DFT results

Within r2SCAN+rVV10, RuF₂I₂ (Cmmm, orthorhombic) is found to have a magnetic moment of 0.00 μ_B/atom. Within AM05+SOC, vanadium diselenide (P3̄m1, trigonal) (ferromagnetic configuration) (remark: doubtful) is found to have a magnetic moment of 0.00 μ_B/atom.